DFT results

Task: estimate the HSE06-D3(BJ)//r²SCAN+rVV10 result for the reaction O-Hf(NEtMe)3* + H2O → O-Hf(NEtMe)2(OH)* + HNEtMe (co-reactant's ligand exchange; following O-H* + Hf(NEtMe)4 → O-Hf(NEtMe)3* + HNEtMe; the grafted Hf is bonded to two O of the surface) on hydroxylated monoclinic HfO2(-111), with 2.3 terminal OH and 2.3 bridging OH per nm² (1.31 nm² cell) (remark: r2SCAN+rVV10 missed its lab check on barriers; a higher saddle may lie on the way; the barrier may be largely the molecule's release from another site).
Answer: activation barrier relative to the adsorbed state 1.25 eV, transition-state energy relative to the separated reactants 0.02 eV and energy barrier of the reverse surface reaction, from adsorbed products 0.70 eV

Q: What does r²SCAN + Landauer transport give for Sn on the Ni site at the Σ3 (112)[1-10] symmetric tilt grain boundary of CsCl-type NiAl (solute concentration per unit boundary area: 1.24 nm⁻²) (remark: this method missed its lab check on pure metals' clean boundaries; may not be converged)?
A: The solute-induced increase in specific grain boundary resistance is 0.061 fΩ m², the areal resistance is 0.351 fΩ m², the ⟨R⟩, average electron reflection probability is 26.9 % and the G/A (Landauer) is 0.7653 ×10¹⁵ S/m².

Q: What does ωB97X-D3(BJ) give for the bimolecular oxidative-addition reaction between Ni(PF3)3(g) and HCl(g) producing NiHCl(PF3)3(g) (remark: the path may end in a higher isomer of the product)?
A: The product Cl-H distance for the bond that was broken is 3.64 Å, the Mayer's bond order for the ruptured chlorine-hydrogen bond in the reaction product is 0.04, the length of the newly formed Ni–Cl bond in the product is 2.21 Å, the Mayer bond order between the newly bonded Ni and Cl atoms in the product is 0.79, the length of the newly formed Ni–H bond in the product is 1.43 Å and the Mayer bond order between the newly bonded Ni and H atoms in the product is 0.80.

Task: estimate the ωB97M-V//r²SCAN+rVV10 result for the reaction O-H* + HfI4 → O-HfI3* + HI at a full inhibitor layer of bis(dimethylamino)dimethylsilane (bound by SiMe2(NMe2)2 + H* → SiC4H12N* + C2H7N; 2.1 per nm²), less one molecule per cell, on amorphous SiO2 with 4.1 OH per nm² (1.45 nm² cell) (remark: not checked against measurements; one patch of a glass that a learned potential made; the reference layer relaxed to a lower form; the separated products may be too high; the slab has a lower form).
Answer: reaction energy between isolated reactants and isolated products -0.67 eV

Q: What does rev-vdW-DF2 give for the reaction Mo(cyclo[CCHCHCHCHCH])* → Mo* + cyclo[CCHCHCHCHCH]* on Mo(321) precovered with 7.2 C per nm² (slab cell with a surface area of 1.11 nm²) (remark: this method puts whole depositions too far uphill; the surface itself rearranges; the layer rearranges into a higher form than its reference, and a lower one may exist)?
A: The energy change of the surface reaction, each species adsorbed on its own is -0.17 eV.

Task: estimate the ωB97M-V//ωB97X-D3(BJ) result for gaseous AlH2Ph (name: dihydrido(phenyl)aluminium).
Answer: C 2p weight in the hole orbital created by vertical ionization 98 % and RMS radius of the orbital vacated by vertical ionization 1.8 Å

Task: estimate the PBEsol + Landauer transport result for S occupying Ti sites at the (011) twin plane in C54 TiSi2 (3.53 nm⁻² solute, setting a < b < c) (remark: the same calculation in r2SCAN missed its lab check on pure metals' clean boundaries; may not be converged).
Answer: solute-induced increase in specific grain boundary resistance 1.14 fΩ m², areal resistance 1.92 fΩ m², ⟨R⟩, average electron reflection probability 54.0 % and G/A (Landauer) 0.2811 ×10¹⁵ S/m²

Task: estimate the DFT-r2SCAN result for GaN in the wurtzite structure ((0001) film, -1% biaxial strain, single-domain) (remark: not checked against measurements).
Answer: piezoelectric charge constant d33,f of a clamped film, perpendicular to the film plane 1.48 pm/V